Computed values

Co<sub>3</sub>PtPd<sub>2</sub>(100) surface (C2/m), 5.5 Å film by HSE12s -> density of states within about 0.2 eV of the Fermi level 0.351 states/eV per atom, spin polarisation near the Fermi level -10.23 %, largest spin moment on one atom 2.639 μB
NaSrLaF<sub>6</sub> (P3) by r2SCAN meta-GGA -> formation energy -4.09 eV/atom
ZrTi4Fe5 (P4/mmm) by r2SCAN meta-GGA -> volume 13.3 Å³/atom
stannite Cu<sub>2</sub>HgSiTe<sub>4</sub> (I-42m), Pb-for-Si substitution, 1 in 4 by r2SCAN meta-GGA -> substitution energy 0.18 eV